First-principles data

[DFT (LDA)] FeF4 (space group Cmmm), +1.5% uniaxial strain along [100] (remark: not the ground state): total magnetic moment per atom = 0.00 μB/atom
[MACE-MPA-0 (machine-learned potential)] Ag2Ga4HgLa2Zn (space group C222, No. 21): isotropic shear modulus μ (Hill approximation) = 32.08 GPa, Young's modulus E in the Hill approximation = 83.67 GPa, highest Gamma-point phonon wavenumber of the calculated cell = 213.6 cm^-1, mixing energy relative to LaAgZnGa2 and LaAgHgGa2 in the I-4m2 structure = -1.566 meV per atom, polycrystalline Poisson's ratio ν (Hill average) = 0.304, polycrystalline P-wave velocity = 3.776 km/s
[HISS] YRu2SiP (space group I4mm): second-order elastic constant C33 = 296.1 GPa, second-order elastic constant C44 = 111.6 GPa, polycrystalline Poisson's ratio ν (Hill average) = 0.229, polycrystalline P-wave velocity = 6.893 km/s, speed of sound (shear waves, polycrystal) = 4.085 km/s, θ_D from the mean sound velocity = 538.8 K
[HSE06+D3(BJ)] ThOHI (space group R-3m): lowest zone-center optical phonon frequency (negative if imaginary) = 53.31 cm^-1
[r2SCAN+rVV10] AuBrI3Tl (space group Cc, No. 9): mean nearest-neighbor distance d_NN(Br) = 2.492 Å, mean nearest-neighbor distance d_NN(I) = 2.643 Å
[HSE12s] Cu7Ga (space group Fm-3m, No. 225) (remark: doubtful: the k-mesh, or the interpolation on it, may be too coarse): density of states N(E) averaged over approximately E_F ± 0.2 eV = 0.153 states/eV per atom
[AM05] GaMoSb (space group I4mm, No. 107): density of states N(E) averaged over approximately E_F ± 0.2 eV = 0.220 states/eV per atom, ⟨v_F⟩ = 3.492 10⁵ m/s, direction-averaged ω_p = 1.926 eV, basal-plane Drude plasma energy ħω_p = 1.765 eV, Drude plasma energy ħω_p along the c axis = 2.214 eV, mean ρ_0 × λ over crystal directions = 53.79 10⁻¹⁶ Ω m²
[r2SCAN+D4] Cu4In (space group I4/m, No. 87): density of states N(E) averaged over approximately E_F ± 0.4 eV = 0.285 states/eV per atom
[DD-r2SCANH] AlInN2 (space group Pmn21, No. 31), +1.6% uniaxial deformation along [010]: calculated VBM–CBM gap = 2.43 eV; vs measured: Al0.5In0.5N (alloy, wurtzite, P63mc): optical gap = 2.56 eV (film, sputtered on sapphire, degenerate n-type 10^20-10^21 cm-3, Burstein-Moss shifted)
[DFT-HSE06] Hf3SnO8 (space group P-43m): cell volume per atom = 11.0 Å3/atom
[DFT-PBEsol] MoO4Zn (space group P2/c, No. 13), -1.5% uniaxial deformation along [001]: lowest zone-center optical phonon frequency (negative if imaginary) = 91.89 cm^-1
[DFT-HSE06] CSnYZr (space group P-6m2, No. 187), keeping the ScZrSnC lattice: density of states N(E) averaged over approximately E_F ± 0.2 eV = 0.252 states/eV per atom